Calculations on the samarium platinum silicide SmPtSi (No. 109) with r2SCAN (remark: 4f levels left out) yield a theoretical E$_{gap}$ of 0.00 eV. With r2SCAN, we obtain for the Sc-Cu-Pb compound ScCuPb (No. 186) a theoretical E$_{gap}$ of 0.00 eV. Calculations on Na2CuF4 (P21/c) with r²SCAN+U+rVV10 yield a theoretical E$_{gap}$ of 3.06 eV. Calculations on Bi$_{8}$CuSi$_{7}$O$_{28}$ (No. 1) with HSE06 yield a theoretical E$_{gap}$ of 0.62 eV. Calculations on BaSrSiS$_{4}$ (No. 11) with HSE06 yield a theoretical E$_{gap}$ of 3.88 eV. Calculations on Gd12TaNb3O28 (C2/m) with HSE06 yield a theoretical E$_{gap}$ of 4.28 eV. Calculations on the Sc-Pt-Sn compound ScPt$_{2}$Sn (No. 225) with r2SCAN yield a theoretical E$_{gap}$ of 0.00 eV. Calculations on Cd5OS4 (I-4) with HSE06+D3 yield a theoretical E$_{gap}$ of 1.79 eV. With DD-r²SCANH with spin-orbit coupling, we obtain for Sn$_{6}$SiO$_{8}$ (No. 216) a theoretical E$_{gap}$ of 2.64 eV. Calculations on Ga$_{7}$Ti(BF$_{4}$)$_{8}$ (No. 1) with r2SCAN yield a theoretical E$_{gap}$ of 0.63 eV. Calculations on the rubidium mercury iodide RbHgI$_{3}$ (No. 14) with G0W0 with spin-orbit coupling yield a theoretical E$_{gap}$ of 3.66 eV. Calculations on the lithium lutetium bromide Li$_{3}$LuBr$_{6}$ (No. 5) with r2SCAN yield a theoretical E$_{gap}$ of 5.05 eV. With G0W0 with spin-orbit coupling, we obtain for Ag2MgSiTe4 (I-4) a theoretical E$_{gap}$ of 1.80 eV. Calculations on Zn$_{2}$GeSe$_{4}$ (No. 121) with r²SCAN+rVV10 yield a theoretical E$_{gap}$ of 1.95 eV. With HSE06, we obtain for Bi2WO6 (Aea2) a theoretical E$_{gap}$ of 3.14 eV. With DD-r²SCANH with spin-orbit coupling, we obtain for CsZn4P3 (P4/mmm) a theoretical E$_{gap}$ of 0.98 eV. Calculations on PaSbO$_{5}$ (No. 51) with HSE06 yield a theoretical E$_{gap}$ of 2.44 eV. Calculations on LaCuOTe (P4/nmm) with HSE06 yield a theoretical E$_{gap}$ of 2.17 eV. As measured, it has a band gap of 2.4 eV (indirect). With HSE06, we obtain for the strontium indium arsenide SrIn$_{2}$As$_{2}$ (No. 194) a theoretical E$_{gap}$ of 0.17 eV. With an optimally tuned hybrid with spin-orbit coupling, we obtain for GeSi$_{7}$O$_{16}$ (No. 71) a theoretical E$_{gap}$ of 8.18 eV. Calculations on the barium nickel tin oxide Ba$_{24}$NiSn$_{7}$O$_{40}$ (No. 82) with HSE06 yield a theoretical E$_{gap}$ of 0.00 eV. With G0W0 with spin-orbit coupling, we obtain for the sodium cadmium telluride Na$_{2}$CdTe$_{2}$ (No. 72) a theoretical E$_{gap}$ of 2.60 eV. Calculations on the barium oxide Ba$_{3}$O (No. 67) with r2SCAN yield a theoretical E$_{gap}$ of 0.00 eV. With HSE06, we obtain for spinel Tm$_{2}$MgS$_{4}$ (remark: 4f levels left out) a theoretical E$_{gap}$ of 2.85 eV.